PBEsol on HSE06 geometries gives the H-La pair (H_i–La_Hf) in HZO (HfZrO4) [Pc, No. 7] (polar orthorhombic phase, Hf and Zr in alternate (001) planes, charge -1, spin 1/2, about C1 symmetry, nucleus: Hf with 7 O at 2.07 to 2.20 Å, 3.39 Å from the atom with the most spin) (remark: hardly checked against measurements for such a metal; this charge is never the stable one; the isotropic part lacks core polarization) an isotropic hyperfine coupling constant of ¹⁷⁷Hf of -3.66 MHz and a dipolar ¹⁷⁷Hf hyperfine coupling constant T (A∥ = a_iso + 2T) of 2.05 MHz.

rev-vdW-DF2//r²SCAN+rVV10 gives the reaction PH* → P* + H* (decomposition of an adsorbed fragment; the group's H moves to a surface Ge atom that is bonded to its site) bridging neighbouring atoms of two dimers in one row (Ge and Ge) on otherwise unpassivated Ge(001)-(2×1) (in-plane supercell area 2.56 nm²) (remark: r2SCAN+rVV10 missed its lab check on barriers; other bonds change too; the forward barrier counts from a state in which a bond has already changed; the surface rearranged as it relaxed) an activation barrier relative to the start of the reaction pathway of 1.29 eV and an activation energy of the reverse reaction of 0.68 eV.

DFT-PBEsol predicts that strontium-doped Hf0.5Zr0.5O2, antipolar orthorhombic phase (Pbca), 3.12% of cation sites doped, 1.56% of oxygen sites vacant as compensation (film constrained in plane to the (001) net of the polar phase, biaxially strained by 0%, own lowest-energy orientation, alloy modeled by one Zr16Hf15SrO63 SQS) (remark: not checked against measurements) has a ΔE relative to the polar Pca2_1 film of -12.1 meV per formula unit.

r²SCAN+rVV10 predicts that the band of the Si-O stretch of OH bonded to Si (mixed with the motion of the slab's own bonds; one mode per cell) at the reacting site before the step O-HfCl3* + H2Se → O-HfCl2(SeH)* + HCl (earlier: HfCl4 binds at O-H and loses Cl as HCl) on α-cristobalite SiO2(101) surface with 4.9 single silanol groups per nm² (1.6 nm² per periodic cell) has an average bond length for the stretching mode of 1.619 Å, a Cartesian IFC between the bonded atoms in the bond direction of 27.7 eV/Å² and an assigned motion's contribution to the vibrational band of 64 %.

RPBE ΔSCF on r²SCAN+rVV10 geometries gives a C atom (in C5H7CuO2; bonded to H and 2 C) of the adsorbed product of the step Cu(acac)2 → Cu(acac)* + acac* on bare Ir(111) (coverage 0.98 per nm²) (remark: not checked against measurements; the product may have lower forms; the hole is probably overscreened in this small cell; a charge-transfer final state, so the main line may lie higher) a work-function-corrected C 1s binding energy shift vs. C with 4 bonded H neighbours in CH4 vapour (Φ of the adsorbate-free surface added) of -1.57 eV.

HSE06+rVV10 on r²SCAN+rVV10 geometries gives single Cs atom on freestanding 1H-MoTe2 monolayer with one Te vacancy in the top Te layer (remark: not checked against measurements) a penetration barrier from above, relative to the landing site of 5.35 eV and an Eb(bottom→top) through the sheet, referenced to the landing site of 5.19 eV.

RPBE on r²SCAN geometries gives Mn interstitial migration in niobium nitride (NbN) [P-6m2, No. 187] (remark: not checked against measurements) a 3D migration barrier of 2.70 eV and a solution energy at the highest saddle point, relative to bulk Mn of 9.26 eV.

rev-vdW-DF2 gives a cluster of 5 Mn atoms on Si(111) with each top Si atom bonded to one CH3 (lowest-energy structure found, unreacted with the surface) (remark: the same calculation in r2SCAN+rVV10 missed its lab check; may include a change of the surface itself; includes a change of depth between the clusters; rests on an intact structure that is metastable against reacting with the surface; a cluster changed between flat and heaped in this method; the flat form may be barely stable, or a saddle; its magnetic state differs between methods) a dissociation energy into adsorbed 3-atom and 2-atom clusters of 1.44 eV.

DFT-r2SCAN gives Sn migration by the vacancy mechanism in W2C [P-31m] (on W's site, paired with a vacancy of W) a Bader atomic charge of tin in the transition-state configuration of 0.74 e, a μ(Sn) at the transition state of 0 μ_B, a relaxation volume at the saddle point of 2.6 Å³, a minimum Sn-C distance at the transition state of 2.22 Å and a minimum Sn-W distance at the transition state of 2.66 Å.

optB88-vdW//rev-vdW-DF2 gives the reaction HI* → H* + I* on Mo(110) precovered with 2.3 acac per nm² (1.75 nm² cell, acac: acetylacetonate) (remark: the same calculation in rev-vdW-DF2 missed its lab check on clean surfaces' barriers; the layer has a lower arrangement that the search missed; any barrier to entering the layer is left out; the saddle is mainly another motion than the bond's breaking) a TS energy vs. gas-phase reactant of 0.07 eV.

PBEsol on rescaled r²SCAN geometries gives one Br atom captured by the Al monovacancy in AlIr [Pm-3m, No. 221] (bromine with 8 Ir and 6 Al in its coordination shell) (remark: not checked against measurements; the real crystal is probably full of vacancies, unlike this ideal one; the small cell strains the interstitial, raising its energy) a binding energy of interstitial bromine to the vacancy excluding ZPE (positive for attraction) of 5.71 eV and an Eb(Br–vacancy) for interstitial Br (positive = bound, incl. r²SCAN ZPE) of 5.73 eV.

rev-vdW-DF2 gives N adsorbed on Al/Rh-terminated RhAl(110) (lowest-energy site at a coverage of 1.3 N/nm²) a N vibrational frequency (lowest of three modes, frozen lattice) of 236 cm⁻¹, a middle of the three vibrational frequencies of N (host atoms fixed) of 315 cm⁻¹ and a ν_max(N) (highest of 3 modes, fixed host) of 751 cm⁻¹.

DFT-r2SCAN predicts that an In atom (with a share of the trapped electrons; neighbours O at 2.08, 2.10, 2.11 and 2.20 Å; nearest metal In at 2.86 Å; 2.07 Å from the defect) at an O vacancy (charge 0; the missing O was bonded to 2 In and 1 Zn; nearest metals In at 1.8 Å, Zn at 2.0 Å, In at 2.1 Å, In at 3.5 Å and Ga at 3.5 Å) in amorphous indium gallium zinc oxide with an atomic ratio of In:Ga:Zn = 4:2:3 (remark: not checked against measurements; a learned potential made the glass; with the core hole its sign may differ) has an initial-state In 1s binding energy relative to the average for indium in the defect-free film of 0.24 eV and an initial-state indium 1s core-electron binding energy minus that of the same atom without the defect of 0.43 eV.

DD-PBE0 on HSE06 geometries gives the vacancy-Nb pair (Vac_Sn–Nb_Sn) in tetragonal rutile tin dioxide (charge -2, spin 1/2, about C1 symmetry, nucleus: Sn with 6 O at 2.06 to 2.07 Å, 3.56 Å from the atom with the most spin) (remark: the isotropic part lacks core polarization) a Fermi contact term of the ¹¹⁹Sn hyperfine interaction of 22.6 MHz and a ¹¹⁹Sn dipolar hyperfine coupling T (A∥ = a_iso + 2T) of -0.86 MHz.

DFT-r2SCAN gives a Ga atom (with a share of the trapped electrons; neighbours O at 1.88, 1.88 and 1.97 Å; nearest metal Ga at 2.45 Å; 3.74 Å from the defect) at interstitial H (charge -1; as a hydroxyl; nearest metals Ga at 2.3 Å, Ga at 2.5 Å, Ga at 2.7 Å, Ga at 2.8 Å and Ga at 3.0 Å) in Ga2O3 in the amorphous state (remark: not checked against measurements; a learned potential made the glass; metals trap two of the electrons; includes a lasting rearrangement of the glass; without the cell's charged background, about 0.2 eV higher per unit of positive charge; with the core hole its sign may differ) an initial-state Ga 1s binding energy relative to the average for gallium in the defect-free film of -0.05 eV and an initial-state gallium 1s core-electron binding energy minus that of the same atom without the defect of -0.22 eV.

DFT-r2SCAN predicts that the N-Sc pair (N_i–Sc_Ga) in gallium nitride (GaN) (most stable configuration of each charge state) (remark: not checked against measurements) has a charge-state +1 relaxation volume, Fermi level pinned to the valence band edge of 17.5 Å³, a ΔV_rel (q = +1, EF = EC) of 23.2 Å³, a rate of change of the formation energy with equibiaxial tensile strain in (001), charge +1, Fermi level at the top of the valence band of -482 meV/%, a rate of change of the formation energy with uniaxial-stress tensile strain along [100], q = +1, Fermi energy at the valence band edge, lowest value over orientations of -193 meV/% and an upper limit over orientations of the formation energy vs. tensile strain slope, uniaxial stress along [100], charge +1, Fermi energy at the valence band edge of -102 meV/%.

HSE06-D3(BJ)//r²SCAN+rVV10 gives the reaction Cl* + H* → HCl(g) (recombinative desorption) at two top atoms that face each other across a trough (In-Cl and N-H) on otherwise clean InN(10-10) (1.61 nm² cell) (remark: r2SCAN+rVV10 missed its lab check on barriers; no saddle was found) an activation energy of 3.22 eV.

LAK on r²SCAN geometries gives an O atom (bonded to 2 In, 1 Ga and 1 Zn; 3.59 Å from the defect) at an O vacancy holding two H (charge +2; as one H on metal and a hydroxyl; the missing O was bonded to 3 In and 1 Zn; nearest metals In at 2.1 Å, In at 2.2 Å, Zn at 2.7 Å, In at 2.7 Å and Zn at 2.9 Å) in amorphous indium gallium zinc oxide with an atomic ratio of In:Ga:Zn = 3:1:1 (remark: such values missed their lab check; a learned potential made the glass) a nuclear quadrupole coupling constant C_Q of ¹⁷O of 1.93 MHz.

DFT-r2SCAN predicts that InSb (F-43m) with Si on 3.12% of the In sites (4.5×10²⁰ cm⁻³) (periodic array of neutral dopants, at the undoped r2SCAN+rVV10 lattice, no spin-orbit coupling) (remark: not checked against measurements; the doped cell's gap is inverted) has an energy shift on doping of the lowest component of the split conduction band minimum of -0.157 eV, a spectral weight of the lowest sublevel of the split CBM of 89 %, a dopant-induced shift of the second-lowest CBM sublevel of 0.490 eV and a spectral weight of the second-lowest sublevel of the split CBM of 8 %.

HSE06 on r²SCAN geometries predicts that an In atom (bonded to 4 O; to 5 O without the defect; 1.88 Å from the defect) at an O vacancy (charge 0; the missing O was bonded to 3 In; nearest metals In at 1.6 Å, In at 1.9 Å, In at 2.1 Å, In at 3.6 Å and In at 3.6 Å) in amorphous In-Zn oxide (In:Zn = 5:1) (remark: such values missed their lab check, which had only other elements; a learned potential made the glass) has a C_Q(¹¹⁵In) of 294 MHz.

r²SCAN+rVV10//rev-vdW-DF2 predicts that Si3H8* + F* → SiH3SiH2SiH2* + HF* on Si-terminated tetragonal WSi2(112) at a precoverage of 14.5 F/nm² (slab cell with a surface area of 1.24 nm²) (remark: the same calculation in rev-vdW-DF2 missed its lab check on clean surfaces' barriers; the surface itself rearranges; the layer rearranges into a lower form than its reference; the layer has a lower arrangement that the search missed; may include a further rebuilding of the surface) has a ΔE‡ from the separately adsorbed reactants of 2.00 eV.

DFT-HSE06 predicts that the vacancy-O pair (Vac_N–O_N) in beta-silicon nitride (3-fold Si-coordinated N site (mean distance 1.73 Å) and 3-fold Si-coordinated N site (mean distance 1.74 Å), total magnetic moment 1 μB for q = -1 and 0 μB for q = -2) has a (2-/1-) double acceptor level above the valence band of 4.20 eV and a (2-/1-) double acceptor level below the conduction band of 1.57 eV.

r²SCAN-D4//ωB97X-D3(BJ) predicts that gaseous MoCp(CO)3 (name: tricarbonyl(cyclopentadienyl)molybdenum) has an EA_ad of 2.60 eV.

PBEsol on HSE06 geometries gives a C vacancy (charge +2; 3.7 Å into the 4H-SiC from the interface; nearest its centre are Si at 2.0 Å, Si at 2.0 Å and Si at 2.0 Å) in a stack of SiO2 on 4H-SiC(1-100) (remark: atoms' shifts narrowly missed their lab check; one small model of the interface) an initial-state C 1s binding-energy shift caused by the defect (mean over 2 atoms 3.1 Å from the defect's centre, the highest in value of 3 sorts there) of 1.19 eV and a defect-induced initial-state Si 2p core-level shift for one atom 3.1 Å from the defect center of 0.97 eV.